DFT results

| formula | symmetry | method | volume [Å3/atom] |
|---|---|---|---|
| Ni2Sb3 | R-3c | r²SCAN | 19.7 |